Ta3Pb (P4/mmm) by GAM → density of states within about 0.2 eV of the Fermi level 0.570 states/eV per atom, mean Fermi velocity 4.110 10⁵ m/s